Crystal, Case, Method, Remark, ¹⁷O quadrupole coupling constant (C_Q) [MHz]
amorphous InGaZnO4 quenched at 3 K/ps, "O atom (bonded to 2 In and 1 Zn; to 2 In and 2 Zn without the defect; 3.69 Å from the defect) at an O vacancy holding one H (charge -1; as H on metal; the missing O was bonded to 2 In and 1 Zn; nearest metals Zn at 1.4 Å, Ga at 1.5 Å, In at 2.4 Å, Zn at 2.9 Å and Zn at 3.5 Å)", LAK on r²SCAN geometries, "such values missed their lab check; a learned potential made the glass; metals trap two of the electrons, and in HSE06 such forms are almost never as stable as charge +1; the sign means little, as η is near 1", -2.84